DFT-LDA gives LiMnPt₂Sn₂ (P4̄m2) a net magnetization of 0.6 μ_B/atom.
HISS gives Fe₄PdPt₄ (I4/mmm) (remark: doubtful: the cells may be in different spin or electronic states, so their differences needn't come from the stated change) a net magnetization of 1.8 μ_B/atom.
HSE06 hybrid DFT predicts that HfMoO₄ (100) (Cmmm) (10.0 Å film) has a net magnetization of 0.3 μ_B/atom.
optPBE-vdW predicts that Al₂FeMn (110) (Fm3̄m) (6.1 Å film) has a net magnetization of 1.1 μ_B/atom.
DFT-LDA gives Al₃Co₄Ni (Cmmm) a net magnetization of 0.2 μ_B/atom.
DFT-LDA predicts that Al₃CoRh₂ (P4/mmm) has a net magnetization of 0.0 μ_B/atom.
DFT (PBEsol) predicts that Hf2FeNi6 (C2/m) has a net magnetization of 0.3 μ_B/atom.
HSE06 hybrid DFT predicts that Bi₂NaO₆Ru (001) (P2₁/c) (4.0 Å film) (remark: not the ground state) has a net magnetization of 0.3 μ_B/atom.